RPBE gives silicon diffusion along the Σ5 (310)[001] symmetric tilt grain boundary in fcc rhodium (remark: the same calculation in r2SCAN missed its lab check) a Si_Rh–V_Rh pair migration barrier along [001] of 0.75 eV and a Si_Rh–V_Rh pair migration barrier along [1-30] of 0.86 eV.